Formula & Space group & System & Method & Remark & Result \\
\hline
tetragonal RhPt$_{2}$Sn & P4/mmm, No. 123 & - & PBEsol+SOC & - & electronic density of states near the Fermi level (within about 0.2 eV) 0.620 states/eV per atom \\
cubic MnRhPtIn & F$\bar{4}$3m, No. 216 & - & GGA-PBEsol & - & lowest zone-centre optic mode frequency (negative when imaginary) 126.7 cm^-1 \\
monoclinic W$_{7}$Ir & C2/m, No. 12 & - & SevenNet-0 (machine-learned potential) & - & lowest zone-centre optic mode frequency (negative when imaginary) 27.09 cm^-1 \\
tetragonal CaNiCuSi$_{2}$ & I$\bar{4}$m2, No. 119 & - & PET-OMat-S (machine-learned potential) & - & Voigt–Reuss–Hill shear modulus 53.18 GPa; polycrystalline Young's modulus (Hill) 135.2 GPa; elastic stiffness c11 173.6 GPa; elastic stiffness c12 40.86 GPa; elastic stiffness c13 73.17 GPa; elastic stiffness c33 169.6 GPa \\
tetragonal BaAu$_{2}$Ga$_{2}$ & I4/mmm, No. 139 & +1.5% [001] uniaxial strain & HSE12 & - & lowest zone-centre optic mode frequency (negative when imaginary) 54.46 cm^-1 \\
monoclinic Cs$_{2}$ThAu$_{2}$Se$_{4}$ & C2/m, No. 12 & - & r2SCAN meta-GGA & - & mass density 6.673 g/cm^3; avg. NN distance r$_{NN}$ 2.859 Å; a 18.40 Å; b 4.429 Å; unit cell dimension c 8.067 Å; ∠(a, c) of the conventional cell 113.9 ° \\
trigonal Pb$_{3}$Zn$_{3}$SeTe$_{5}$ & P3m1, No. 156 & at 1.5 gigapascals & MACE-MPA-0 (machine-learned potential) & - & volume 34.5 Å³/atom \\
monoclinic Na$_{2}$YSbO$_{4}$ & P2/m, No. 10 & - & WC & - & calculated energy gap 1.44 eV \\
tetragonal AgMn$_{2}$GaTe$_{4}$ & I$\bar{4}$2m, No. 121 & - & HSE06 hybrid DFT & - & calculated minimum direct band gap 2.188 eV; maximum local spin moment 4.598 Bohr magnetons \\
tetragonal ordered Hf$_{0.5}$Ti$_{0.5}$PdCuAl & P$\bar{4}$m2, No. 115 & - & WC & doubtful: it includes the strain energy of another functional's geometry & enthalpy of formation -0.58 eV/atom \\
tetragonal Ag$_{2}$ZnSiSe$_{4}$ & I$\bar{4}$2m, No. 121 & constrained to the Ag$_{2}$ZnSiS$_{4}$ lattice & r²SCAN+D3(BJ)-ATM & - & lowest zone-centre optic mode frequency (negative when imaginary) -32.39 cm^-1; mean clamped-ion dielectric constant 7.310; static refractive index n(0) averaged over directions 2.704 \\
cubic AgTl$_{2}$AlF$_{6}$ & Fm$\bar{3}$m, No. 225 & - & WC & without LO-TO splitting & highest phonon wavenumber at q = 0 (without LO–TO splitting) 559 cm^-1 \\